We ran revTPSS on hexagonal Ti5BAs3 in P63/mcm and found that its net moment is 0.0 μB per atom. When PtOF2 in Cmc21 is calculated with r2SCAN+rVV10, the energy of formation is -1.2 eV per atom. When triclinic Si3As2S3 in P-1 is calculated with r2SCAN+rVV10, the net moment is 0.0 μB per atom. We ran r2SCAN meta-GGA on the (001) surface of LiMgSc5V2N8 in P2/m and found that its surface energy is 0.6 J/m². When cubic Na3AcOs2Si2O12 in Pn-3 is calculated with HSE06 hybrid DFT, the largest atomic moment is 1.35 μB, the magnetisation is 0.00 T and the lead of parallel spins over the best other order is -65 meV per magnetic atom. We ran r2SCAN meta-GGA on rhombohedral YNiAuZn3 in R3m and found that its net moment is 0.0 μB per atom. We ran r2SCAN meta-GGA on tetragonal Mn2FeSn in P4/mmm and found that its energy of formation is 0.0 eV per atom. When a trigonal silicon monobromide(0001) slab in P-3m1 is calculated with r2SCAN meta-GGA, the surface energy is 0.0 J/m².